| formula | space group | system | method | remark | result |
|---|---|---|---|---|---|
| copper | Fm$\bar{3}$m | cleavage fracture on a (100) plane decorated with Cr_Cu substitutional defects, Γ_Cr = 3.92 nm⁻² (1 per 4 primitive 2D cells), cell charge q = 0, cut between atomic planes spaced by 1.79 Å, post-cleavage state with Cr on the geometry-optimized surface | r²SCAN | - | Cr Bader charge 0.64 e; d$_{min}$(Cr-Cu) 2.545 Å; Cr height above the topmost host atom 0.26 Å; μ(Cr) 3.56 Bohr magnetons |
| hydroxylated monoclinic HfO2(-111), with 2.3 terminal OH and 2.3 bridging OH per nm² | - | Cr atom (in C5CrO5; bonded to 5 C, and to O of the surface) of the adsorbed product of the step Cr(CO)6 → Cr(CO)5* + CO, coverage 0.76 per nm² | r²SCAN on r²SCAN+rVV10 geometries | the product may have lower forms | Cr Bader charge (ground state) 1.27 e; Bader charge on core-ionised Cr, counting the hole's positive charge 1.07 e; change in adsorbate Bader electron population from the ground state to the core-hole state (overestimates electron transfer) 0.17 |